Calculated properties

Q: What does diffusion Monte Carlo on cohesion (with LDA's fixed nodes, against r2SCAN) give for orthorhombic ordered CaSe0.8S0.2 [Immm]?
A: The correction by diffusion Monte Carlo to the cohesive energy is -0.14 eV per atom.

Task: estimate the r2SCAN+rVV10 result for (CH7N4)(N2SO2F5) [P-1].
Answer: density 2.14 g/cm³, energy above competing phases 402 meV/atom and cohesive energy 3.65 eV/atom